DFT results

Compound & Space group & Case & Method & Remark & Substitution energy [eV] \\
\hline
AgGaNBr & R3m, no. 160 & point defect $\mathrm{Si_{Ga}}$, substituted fraction x = 1/7 & PBE+D3(BJ) & doubtful: it includes the strain energy of another functional's geometry & -0.35 \\
SnSi$_5$C$_6$ & Cm, no. 8 & point defect $\mathrm{Bi_{Sn}}$, substituted fraction x = 1/4 & DFT (PBE) & - & 2.83 \\
GeSi$_2$ & P1, no. 1 & point defect $\mathrm{Sn_{Si}}$ (site 2 of 8), substituted fraction x = 1/16 & DFT (PBEsol) & doubtful: it includes the strain energy of another functional's geometry & 0.51 \\
D019 MoCo$_3$ & P6$_3$/mmc, no. 194 & point defect $\mathrm{Ru_{Co}}$, substituted fraction x = 1/18 & MACE-MPA-0 (machine-learned potential) & - & 0.29 \\
ZrTaN$_2$ & P-6m2, no. 187 & point defect $\mathrm{Ti_{Zr}}$, substituted fraction x = 1/9 & PET-MAD-S 1.6 (machine-learned potential) & - & 0.13 \\
SnSi$_5$C$_4$Ge$_2$ & R3, no. 146 & point defect $\mathrm{Sb_{Ge}}$ (next to 3 Si and 1 Sn), substituted fraction x = 1/4 & LAK & doubtful: it includes the strain energy of another functional's geometry & 2.03 \\
HfPtSe$_4$ & P-3m1, no. 164 & point defect $\mathrm{La_{Pt}}$, substituted fraction x = 1/4 & rev-vdW-DF2 & doubtful: it includes the strain energy of another functional's geometry & -2.05 \\
Sb$_2$TeSe & P3m1, no. 156 & point defect $\mathrm{Cl_{Te}}$ (site 2 of 3), substituted fraction x = 1/9 & DFT-LDA & doubtful: it includes the strain energy of another functional's geometry & -0.50 \\
HfNi$_2$Si$_2$ & I4/mmm, no. 139 & point defect $\mathrm{Bi_{Si}}$, substituted fraction x = 1/10 & DFT-LDA & doubtful: it includes the strain energy of another functional's geometry & 3.40 \\
AlGaNP & R3m, no. 160 & point defect $\mathrm{Si_{P}}$, substituted fraction x = 1/7 & PET-OMat-S (machine-learned potential) & - & 2.25 \\
Sb$_3$AsSe$_3$ & R3m, no. 160 & point defect $\mathrm{Sn_{As}}$, substituted fraction x = 1/4 & DFT-LDA & - & -0.33 \\
Ga$_3$NAs$_2$ & P3m1, no. 156 & point defect $\mathrm{Se_{As}}$ (site 1 of 2), substituted fraction x = 1/8 & PET-OMat-S (machine-learned potential) & - & -0.45 \\